Calculated properties

When rhombohedral ordered Sc0.6In0.4N (R-3m) (+1.5% biaxial strain parallel to (0001)) is calculated with PBE, the strain energy Es is 7.012 meV per atom and the average in-plane normal stress (+ tensile, − compressive) is 6.033 GPa.
We ran PET-OMAD-S+D3(BJ) (machine-learned potential) on Sn3Ge3N8 (P-6) (+1% uniaxial strain along [1-100]) and found that its strain energy Es is 0.427 meV per atom and its longitudinal stress in uniaxial tension (+) or compression (−) is 1.055 GPa.